Calculated properties

- GdAg3B (space group No. 221): revPBE magnetization M 1.5 μB per atom
- IrCoAgAl (space group F-43m), on the lattice of IrCoNiAl: r2SCAN magnetization M 0.4 μB per atom
- rhombohedral LaFeO3: r2SCAN magnetization M 1.0 μB per atom [lab value: LaFeO3 (orthorhombic perovskite, Pnma): saturation moment per atom 0.0088 μB (single crystal, in a saturating field, weak ferromagnetic moment of canted antiferromagnet, bulk)]
- Ti3Co3Ge2Si (space group No. 189), +1% equibiaxial strain in (0001): LDA magnetization M 0.1 μB per atom